Simulation summary

Calculations on a t-HfO$_2$ (001) slab in vacuum (P42/nmc, 6 cation layers) (indexed on a 3.6 × 3.6 × 5.2 Å cell, with 1 H2O taken up on each face per 25 Å² cell) with r2SCAN on r2SCAN+rVV10 geometries (remark: not checked against measurements; the film left that phase as it relaxed, and what it became depends on the search) yield a slab energy in excess of the bulk crystal and free H$_2$O at 0 K, divided by the total area of both surfaces of 0.108 J m⁻² and a ΔE vs. bulk m-phase (P21/c) and free H$_2$O at 0 K of 175.9 meV per cation. With r2SCAN+rVV10, we obtain for a free-standing (100) film of 4 cation layers cut from tetragonal (P42/nmc) ZrO2 (indexed on a 3.6 × 3.6 × 5.2 Å cell, bare) (remark: not checked against measurements; the film left that phase as it relaxed, and what it became depends on the search) a surface excess energy per unit area relative to the parent crystal, averaged over both sides of 1.440 J m⁻², a ΔE vs. bulk monoclinic (P21/c) of 901.5 meV per cation and a size of the vacuum-level shift from one face to the other of 0.00 eV.